| Compound | Space group | Case | Functional | Remark | Result |
|---|---|---|---|---|---|
| delafossite CuScO₂ | R3̄m | - | PBE+U | - | CBM effective mass 0.67 m₀ |
| monoclinic GeSi₂O₆ | C2 | -2.4% strain along the [001] axis, no transverse cell relaxation | HSE06@PBE | - | calculated direct band gap 6.729 eV |
| monoclinic Ti₂SrBaO₆ | Pm | uniaxial strain ∥ [100]: -1.5% | LDA+U | - | CBM effective mass 0.72 m₀ |
| Pb3Zr2TiO9 | Cm | - | DFT (PBE) | - | lattice parameter a 10.27 Å; unit-cell edge length b 5.826 Å; unit-cell parameter c 7.171 Å; D_calc 7.714 g/cm^3; mean nearest-neighbour (NN) spacing 2.077 Å; lattice parameter β (conventional cell) 90.78 deg |
| hexagonal VTi₇ | P6̄m2 | - | MEAM (force field) | without LO-TO splitting | highest optical phonon frequency at Γ 280 cm-1 |
| TaS2 | Pa-3 | - | DFT-LDA | - | density of states within about 0.4 eV of the Fermi energy 0.822 states/eV per atom |
| Ta₂Hg₂O₇ pyrochlore | - | - | LDA (VWN) | - | calculated direct band gap 0.968 eV |
| trigonal SiGe₇ | P3m1 | - | MACE-MPA-0 (machine-learned potential) | - | lowest zone-centre optic mode frequency (negative when imaginary) 58.33 cm-1 |
| cubic MoPbSr₂O₆ | Fm3̄m | - | DFT (PBEsol) | - | mean atomic volume 15.5 Å^3/atom |
| tetragonal GeZr₂TiO₈ | I4̄ | in the HfZr₂TiO₈ lattice | WC | - | CBM effective mass 2.38 m₀ |
| Zn₂NCl | - | isolated sheet | WC | doubtful | electron affinity (EA) 3.68 eV |
| trigonal AlCu₂Ag | P3m1 | - | PET-MAD-S 1.6 (machine-learned potential) | - | lowest zone-centre optic mode frequency (negative when imaginary) 42.33 cm-1 |
| orthorhombic Si₃C₂Ge | Imm2 | - | DFT (PBEsol) | - | mean atomic volume 13.1 Å^3/atom |
| Bi2FeAlO6 | R3 | +2.25% uniaxial strain along [0001] | MACE-MPA-0 (machine-learned potential) | not the ground state | mean atomic volume 12.6 Å^3/atom |
| CuAlC2O6 | R-3 | +1.5% biaxial strain in the (0001) plane | DFT (PBEsol) | - | mean atomic volume 9.1 Å^3/atom |
| tetragonal SnHfSr₂O₆ | I4/m | - | WC | - | calculated direct band gap 3.946 eV |